DFT results

Crystal  Symmetry  System  Theory  Remark  Result
AgHg2AlSe4  I-42m  point defect Zn_Hg, 1 of 8 replaced  DFT-HSE06  -  theoretical maximum bandgap in the neighbourhood of the Fermi energy 1.066 eV; theoretical energy separation between the highest filled and lowest empty states 1.066 eV
Rh3Ga2Al2 (0001)  R-3m  t_film = 20.2 Å  DFT (LDA)  doubtful: it includes the strain energy of another functional's geometry  surface energy γ 1.48 J/m2
Tl2ZnF4  I4/mmm  -  HLE16  -  orientationally averaged effective hole mass (harmonic average) 1.720 m_0
CoPd (10-11)  R-3m  t_film = 9.1 Å  HSE12s  doubtful: the cells may be in different spin or electronic states, so their differences needn't come from the stated change  DOS within ~0.2 eV of E_F 0.216 states/eV per atom; degree of spin polarisation around E_F 4.10 %; highest spin moment of any atom 2.424 Bohr magnetons
MgGe2O5  Pbam  -  SevenNet-0 (machine-learned potential)  -  volume per atom 10.4 Å³ per atom
TaNbCu3Al3  P4mm  point defect Co_Cu (next to 2 Al, 6 Cu, 2 Nb and 2 Ta), 1 of 12 replaced  DFT-r2SCAN  -  DOS within ~0.4 eV of E_F 0.550 states/eV per atom
TaFe (110)  Pm-3m  t_film = 6.4 Å  DFT-PBEsol  -  mean distance to the closest neighbouring atom 2.544 Å; height difference between the highest and lowest nuclei in the film 4.319 Å; closest atom–atom distance 2.460 Å
Pb5STeSe3  Imm2  -  DFT-r2SCAN  doubtful  electron effective mass m* 0.18 m_0
MgCd2HgTe4  I-4  point defect As_Te, 1 of 16 replaced  LC-ωPBE  -  highest spin moment of any atom 0.282 Bohr magnetons
Ni3In7  Im-3m  point defect V_In^0 (4-fold site), supercell of 40 atoms  r2SCAN+rVV10  -  DOS within ~0.4 eV of E_F 0.355 states/eV per atom
Cd3S2Te (010)  Fdd2  t_film = 6.4 Å  DFT-HSE06  -  theoretical energy band gap 2.59 eV
Mg3Y2Au4  P-3m1  -  DFT-PBEsol  without LO-TO splitting  maximum zone-center phonon frequency (no LO-TO splitting) 248 cm^-1
AgCu2O4  C2/c  point defect F_O, 1 of 16 replaced  DFT-PBEsol  -  DOS within ~0.4 eV of E_F 0.466 states/eV per atom
Fe12B5Si  Immm  neutral Fe vacancy (14-fold site), 36-atom cell  DFT-r2SCAN  doubtful: the cells may differ in a second way, such as a distortion that only some of them made, so their differences needn't come from the stated change  avg. 1NN radial relaxation around the defect (+ outward, − inward) -0.052 Å; largest atomic shift in the host crystal 0.483 Å
Y2Sc2BiTe3  Cmmm  -  DFT-HSE06  -  polycrystalline shear wave velocity 2.171 km s⁻¹; Θ_D (elastic) 238.6 K
BaAg2GeSe4  I222  Sn substituting for Ge, 1 in 4  rev-vdW-DF2  doubtful: it includes the strain energy of another functional's geometry  ΔE_sub -0.07 eV
CoPd4Al5 (110)  P4/mmm  t_film = 4.2 Å  DFT-r2SCAN  -  magnetic moment 0.18 μ_B/atom
Y2O2BrI  P4mm  Te substituting for Br, 1 in 4  SCAN+rVV10  doubtful: it includes the strain energy of another functional's geometry  ΔE_sub 3.05 eV
Ga5PAs3Sb  R3m  -  PET-OMat-S (machine-learned potential)  -  formation enthalpy -0.28 eV/atom
ordered Ge0.125Si0.875  R-3m  point defect Sb_Ge, +0.8% biaxial strain in the (0001) plane (cubic {111}), 1 in 4 substituted  PBEsol+D3(BJ)  doubtful: it includes the strain energy of another functional's geometry  ΔE_sub 0.20 eV
BaScTe3 (110)  C2/m  t_film = 11.0 Å  DFT-HSE06  -  theoretical lowest direct bandgap 1.857 eV
Sn2PtSe6  R-3  sheet, 2 layers  vdW-DF3-opt2  -  E_vac − E_VBM 6.13 eV
Nb2RhS6  C2/m  two-dimensional (2D) nanosheet, thickness 1 layer  HSE06+D3(BJ)  -  theoretical energy band gap 0.00 eV
CuCd2GaS4  Cm  point defect V_Cu^0, 32-atom supercell, elemental reference states  DFT-PBEsol  -  E_form 1.03 eV